At the HSE06 level, RbKZnTe (space group F-43m) (on the lattice of RbKHgTe) shows a calculated Eg^dir of 2.271 eV, a directionally averaged hole effective mass (harmonic mean) of 0.577 mₑ, a Hill shear modulus of 7.85 GPa, a VRH Young's modulus of 19.39 GPa, an elastic stiffness constant C11 of 20.15 GPa and an elastic stiffness constant C12 of 8.23 GPa.
At the PBEsol level, Mg2Sb2O7 (space group No. 12) shows a calculated Eg^dir of 2.377 eV.
According to PBEsol, CdCu2O4 (space group No. 88) has a calculated Eg^dir of 0.427 eV.
At the HSE06 level, H4Hg2N2BrCl (space group No. 25) (+1.2% biaxial strain in the (001) plane) shows a calculated Eg^dir of 3.620 eV, a directionally averaged hole effective mass (harmonic mean) of 0.868 mₑ, an E(ε) − E(0) of 0.979 meV atom⁻¹ and a mean biaxial stress (tension positive) of 0.617 GPa.
According to GW (G0W0 from r2SCAN), Al6PAs2Sb3 (space group P1) (on the lattice of Ga6PAs2Sb3) has a calculated Eg^dir of 1.584 eV.
According to HSE06+D3(BJ), SnW2O8 (space group P-3m1) has a calculated Eg^dir of 5.734 eV.
At the CAM-B3LYP level, GaAlNa4F10 (space group No. 12) (+5.4% shear strain between [100] and [010]) shows a calculated Eg^dir of 11.41 eV and a median energy of optical transitions of 21.76 eV.
According to PBEsol, AlIn3SbP2As (space group No. 46) (-1% biaxial strain in the (001) plane) (remark: doubtful: the gap is so narrow that the bands may be crossed or inverted) has a calculated Eg^dir of 0.097 eV.